Simulation summary

Crystal & Space group & System & Theory & Shortest S-C interatomic distance [Å] & Shortest S-Ti interatomic distance [Å] & Distance between the S atom and the closest C site of the perfect lattice [Å] & S hop length [Å] \\
\hline
TiC & Fm$\bar{3}$m & sulfur hopping between interstitial positions, kick-out configuration with S in place of C at the energy minimum, taken at the highest saddle for 3D migration, with 2 C and 2 Ti around S & r2SCAN & 1.60 & 2.07 & 1.19 & 1.17 \\